crystal & space group & system & method & remark & result \\
\hline
Mg2Sc2Ta & I4/mmm & - & OFR2 & - & mean atomic volume 21.4 A^3/atom \\
Ti3Sb4 & I4/mmm & - & PET-OMAD-S (machine-learned potential) & - & mean atomic volume 20.2 A^3/atom \\
omega-molybdenum & - & - & SCAN+rVV10 & - & electronic density of states near the Fermi level (within about 0.2 eV) 1.268 states/eV per atom; average electron speed at the Fermi level 4.263 10⁵ m/s \\
cubic MoPt3 & Pm-3m, #221 & +0.75% biaxial strain in the (001) plane & DFT-PBEsol & - & electronic density of states near the Fermi level (within about 0.2 eV) 1.113 states/eV per atom; average electron speed at the Fermi level 3.013 10⁵ m/s; spin polarisation in the vicinity of the Fermi level 17.14 %; largest atomic spin magnetic moment 1.244 μ_B; strain-induced change in total energy 1.643 meV atom⁻¹; average in-plane normal stress (+ tensile, − compressive) 2.529 GPa \\
Au2CuGa & P4/mmm & - & PET-OMat-S (machine-learned potential) & without LO-TO splitting & highest phonon wavenumber at q = 0 (without LO–TO splitting) 156 cm^-1 \\
orthorhombic Y5ScFe2O2 & Amm2, #38 & - & MACE-MPA-0 (machine-learned potential) & - & bulk modulus K 61 GPa \\
orthorhombic Sn5STe4 & Imm2, #44 & - & DFT-r2SCAN & - & enthalpy of formation -0.27 eV atom⁻¹ \\
S & C2/c & -0.75% biaxial strain in the (100) plane & HSE06+D3 & - & largest S–ligand distance in the first coordination shell 2.055 Å; perpendicular strain ε⊥ along the (100) normal 0.408 % \\